Computed values

Li2Si3O7 [Pbcm, No. 57]
functional: r²SCAN
wavenumber of the most intense infrared band: 1027 1/cm
I_IR of the strongest band: 1124 km/mol
sum of infrared (IR) band intensities: 8323 km/mol
highest LO frequency of the IR-active modes: 1265 1/cm

MgSiO3 [Pbcn], at 600 K
functional: r²SCAN
median group velocity of heat-carrying phonons along the direction of highest thermal conductivity: 3.4 km s⁻¹
median τ of heat-carrying phonons along the κ_max direction: 0.87 ps

Ga2BaSe4 [I422, No. 97], at 300 K
functional: r2SCAN+rVV10
wavenumber below which modes carry 50% of the heat in a polycrystal with 100 nm grains: 57 1/cm
wavenumber below which modes carry 90% of the heat in a polycrystal with 100 nm grains: 151 1/cm

In6Se7 [P21/m, No. 11]
functional: r2SCAN+rVV10
remark: may be too low, without LO-TO splitting
maximum phonon wavenumber: 225 1/cm

brownmillerite GaScSr2O5, at 300 K
functional: r²SCAN
a-axis κ_ph within one 100 nm crystallite: 2.4 W m-1 K-1
lattice thermal conductivity along the b axis within a single 100 nm grain: 2.4 W m-1 K-1
κ_L along c in a single 100 nm grain: 2.4 W m-1 K-1

TaZn2N3 [Cmc21, No. 36]
functional: HSE06
ε_inf: 5.88
refractive index (RI): 2.42
linear birefringence: 0.057
electronic zero-frequency reflectivity R(0): 0.173
electronic contribution to the polarizability: 11.2 Å³ per formula unit

ordered Cd0.2Zn0.8Se [R3m, No. 160]
functional: r²SCAN
remark: signs depend on the cell's orientation
piezoelectric strain tensor component d15: -1.6 pC/N
piezoelectric strain tensor component d22: -0.2 pC/N
piezoelectric strain tensor component d31: -0.3 pC/N
piezoelectric strain tensor component d33: 0.5 pC/N

hocartite (SnFeAg2S4), at 300 K
functional: r²SCAN
frequency ω at which the normalized cumulative κ_L reaches 50%: 31 1/cm
frequency ω at which the normalized cumulative κ_L reaches 90%: 100 1/cm

AgYBaO3 [P21/m, No. 11]
functional: r²SCAN
vibrational free energy F_vib at T = 50 K: 45 meV/atom
vibrational free energy F_vib at T = 100 K: 41 meV/atom
vibrational free energy F_vib at T = 200 K: 25 meV/atom
vibrational free energy F_vib at T = 298 K: -1 meV/atom
vibrational free energy F_vib at T = 600 K: -120 meV/atom
vibrational free energy F_vib at T = 1000 K: -335 meV/atom

beta-BeO, p-type transport
functional: r2SCAN + spin-orbit coupling
600 K Seebeck coefficient when doped to 1e+18 carriers per cubic centimeter: 742 μV K⁻¹
600 K Seebeck coefficient when doped to 1e+19 carriers per cubic centimeter: 544 μV K⁻¹
600 K Seebeck coefficient when doped to 1e+20 carriers per cubic centimeter: 348 μV K⁻¹
600 K Seebeck coefficient when doped to 1e+21 carriers per cubic centimeter: 166 μV K⁻¹

AlGaMgTe4 [I-4, No. 82]
functional: r2SCAN and r2SCAN+rVV10
remark: signs depend on the cell's orientation
Pockels coefficient r41: -4.69 pm/V
Pockels coefficient r63: -4.11 pm/V
Pockels coefficient r13: 1.07 pm/V
Pockels coefficient r51: 0.92 pm/V

GaMnCa2S5 [Cmc21, No. 36], at 600 K
functional: r²SCAN
a-axis κ_ph within one 100 nm crystallite: 2.2 W m-1 K-1
lattice thermal conductivity along the b axis within a single 100 nm grain: 0.69 W m-1 K-1
κ_L along c in a single 100 nm grain: 0.78 W m-1 K-1

Pt5ZnP [P4/mmm]
functional: PBEsol + spin-orbit coupling
plasma frequency ω_p: 3.7 eV
⟨v_F²⟩^(1/2): 0.40 ×10⁶ m/s
logarithmic moment ω_ln of the Eliashberg function: 11 meV
λ-weighted rms phonon frequency √⟨ω²⟩: 16 meV
electron-phonon coupling constant λ times mean square phonon energy: 78 meV²
median phonon energy weighted by α²F(ω)/ω: 11 meV

LaSr3P3 [P213, No. 198]
functional: r2SCAN+rVV10
mean phonon frequency ⟨ω⟩ for Sr atoms: 116 1/cm
mean phonon frequency ⟨ω⟩ for La atoms: 100 1/cm
mean phonon frequency ⟨ω⟩ for P atoms: 208 1/cm

Li8TaNb7O24 [R3]
functional: r²SCAN
remark: signs depend on the cell's orientation
optical-phonon contribution to the Pockels tensor element r33: -22.4 pm/V
optical-phonon contribution to the Pockels tensor element r51: -15.2 pm/V
optical-phonon contribution to the Pockels tensor element r13: -7.95 pm/V
optical-phonon contribution to the Pockels tensor element r22: 4.78 pm/V
optical-phonon contribution to the Pockels tensor element r11: 0.10 pm/V
optical-phonon contribution to the Pockels tensor element r41: 0.00 pm/V

TiHf2S6 [C2/m, No. 12]
functional: r2SCAN+rVV10
constant-volume specific heat capacity at 298 K: 0.338 J g⁻¹ K⁻¹